Calculated properties

crystal & symmetry & functional & worst-axis resistivity scaling figure of merit ρ$_0$ × λ [×10⁻¹⁶ Ω m²] \\
\hline
YPd$_2$Ga$_3$ & Cmcm, #63 & r²SCAN & 18.5 \\
Mg2Ni2Ge3 & C2/m & r²SCAN & 13.3 \\
NiCu5Ga2 & Pbam & r²SCAN & 9.28 \\
La$_2$Ir$_4$AuAs$_3$ & P$\bar{4}$m2, #115 & r²SCAN & 47.2 \\